Simulation summary

optB88-vdW run on TiMo₃SSe₇ (space group Pm, No. 6) finished: ΔHf = -0.83 eV/atom
DFT-PBEsol run on TaNb2Cr4Mo (space group Pmmm) finished: Debye temperature from elastic wave velocities = 409.6 K
DFT-PBEsol run on cerium fluorosulfide (space group P4/nmm, No. 129), +1.5% biaxial strain in the (001) plane, other dimensions held finished: net spin moment = 0.31 μ_B/atom
rVV10 run on CHN₅O₃ (space group Cc, No. 9) (remark: doubtful) finished: directionally averaged hole effective mass (harmonic mean) = 4.348 m_0